RPBE run on PH3 adsorbed on bare Ir(111), coverage 0.98 per nm², intact (remark: at best metastable, as a reacted form is lower in r2SCAN+rVV10) finished: shortest P-Ir bond length between adsorbate and surface = 2.25 Å